First-principles data

Crystal; Space group; Functional; Highest phonon frequency [cm-1]; Highest longitudinal phonon frequency at gamma [cm-1]; Mean phonon frequency [cm-1]; Debye temperature of the mean phonon frequency [K]; Widest phonon gap [cm-1]; Zero point energy [meV/atom]
SrCr2SnO6; R3; r²SCAN+U; 720; 718; 367; 705; 34; 68.3
HfP₂S₆; R3; r²SCAN+rVV10; 610; 606; 273; 523; 107; 50.7